{"compound": "YNbN2O", "space_group": "Pmc21", "method": "DFT (PBEsol)", "me* [m₀]": 1.00}
{"compound": "tetragonal Cs2K2Mg4Sb3As", "space_group": "I4mm", "method": "DFT-LDA", "me* [m₀]": 0.12}
{"compound": "willemite-type zinc germanate", "method": "WC", "me* [m₀]": 0.27}
{"compound": "monoclinic GeC7", "space_group": "Cm", "method": "GFN1-xTB (tight binding)", "me* [m₀]": 0.72}
{"compound": "triclinic B5P2AsBiSb", "space_group": "P1", "method": "rSCAN", "me* [m₀]": 0.28}
{"compound": "orthorhombic In3P2Sb", "space_group": "Cmc21", "method": "r2SCAN meta-GGA", "me* [m₀]": 0.04}
{"compound": "trigonal ordered In0.5Ga0.5Se", "space_group": "P3m1", "system": "two-dimensional crystal, 2-layer slab", "method": "DFT-LDA", "me* [m₀]": 0.14}
{"compound": "monoclinic BaBiSbO4", "space_group": "C2/m", "method": "PBEsol+D3", "me* [m₀]": 2.03}
{"compound": "monoclinic TlHF2", "space_group": "C2/m", "method": "optPBE-vdW", "me* [m₀]": 0.58}
{"compound": "CsCaSbCl6", "space_group": "P312", "method": "r2SCAN meta-GGA", "me* [m₀]": 1.37}
{"compound": "YBiSb4O8BrCl", "space_group": "I4mm", "method": "DFT-LDA", "me* [m₀]": 0.24}
{"compound": "rhombohedral Mg2Zn3Se4Te", "space_group": "R3m", "method": "WC", "me* [m₀]": 0.12}
{"compound": "rhombohedral Y2GeCl2", "space_group": "R-3m", "method": "HSE12s", "me* [m₀]": 0.34}
{"compound": "monoclinic ordered WS1.5Te0.5", "space_group": "P2/m", "system": "two-dimensional crystal, 3-layer slab", "method": "r2SCAN+D3(BJ)", "me* [m₀]": 0.55}
{"compound": "trigonal LiBaInCl6", "space_group": "P312", "method": "r2SCAN+SOC", "me* [m₀]": 0.74}
{"compound": "SiAsS", "space_group": "P-1", "system": "sheet, 1 layer", "method": "r2SCAN+D3(BJ)", "me* [m₀]": 0.33}